DFT results

V-Mn-Cd compound VMnCd [I4mm]
functional: GGA-PBEsol
Debye temperature from elastic wave velocities: 408.5 K

Sr3Ca3SiS8 [R-3m]
functional: GGA-PBEsol
Debye temperature from elastic wave velocities: 383.1 K

scandium rubidium copper oxide Sc3Rb2CuO6 [C2/m]
functional: SevenNet-l3i5 (machine-learned potential)
Debye temperature from elastic wave velocities: 360.1 K

Ga-Al-Bi compound Ga2AlBi3 [Pmm2]
functional: GGA-PBEsol
Debye temperature from elastic wave velocities: 181.7 K

Ga2Al2As3Sb [Cmm2]
functional: GFN1-xTB (tight binding)
Debye temperature from elastic wave velocities: 261.7 K

Cd5S2Te3 [I-4m2]
functional: GGA-PBEsol
Debye temperature from elastic wave velocities: 176.1 K

Sr-Ni compound Sr2Ni3 [Immm]
functional: r2SCAN meta-GGA
Debye temperature from elastic wave velocities: 245.1 K

CaZn3SeTeS2 [Pmm2]
functional: GGA-PBEsol
Debye temperature from elastic wave velocities: 216.0 K

CsAuTe3 [C2/c]
functional: GGA-PBEsol
Debye temperature from elastic wave velocities: 111.8 K

BeCdZn2Se4 [R3m]
functional: GGA-PBEsol
Debye temperature from elastic wave velocities: 261.9 K

Mg5STe4 [R3m]
functional: GGA-PBEsol
Debye temperature from elastic wave velocities: 197.7 K

RbLaPbF6 [P3]
functional: GGA-PBEsol
Debye temperature from elastic wave velocities: 257.0 K

mercury beryllium sulfide HgBe4S5 [I-4m2]
functional: HSE06 hybrid DFT
Debye temperature from elastic wave velocities: 467.1 K

cadmium zirconium oxide CdZrO3 [Pnma]
functional: GGA-PBEsol
Debye temperature from elastic wave velocities: 473.5 K

La3PAs2 [Immm]
functional: GGA-PBEsol
Debye temperature from elastic wave velocities: 294.8 K

BiSbTe3 [P2_1/m]
functional: GGA-PBEsol
Debye temperature from elastic wave velocities: 129.0 K